First-principles data

With RPBE//r²SCAN+rVV10, we obtain for the reaction O-BCl2* + H2 → O-BHCl* + HCl (co-reactant's ligand exchange; following O-H* + BCl3 → O-BCl2* + HCl; the grafted B is bonded to one O of the surface) on α-cristobalite SiO2(101) with 4.9 single silanols per nm² (1.63 nm² cell) (remark: r2SCAN+rVV10 missed its lab check on barriers) a reaction barrier with respect to the adsorbed initial state of 1.48 eV, a saddle-point energy relative to the reactant asymptote of 1.53 eV, a reverse barrier from the adsorbed products of 1.21 eV and an overall barrier height including desorption, max(Ej − Ei) over all states i and later states j of 1.53 eV.